DFT results

We ran RPA@r²SCAN on r²SCAN+rVV10 geometries on tetragonal (P42/nmc) HfO2 (clamped to the polar phase's (001) plane at -3% biaxial strain, in its own lowest orientation) (remark: the same calculation in r2SCAN+rVV10 missed its lab check) and found that its energy relative to the polar Pca21 film is 39.3 meV per formula unit.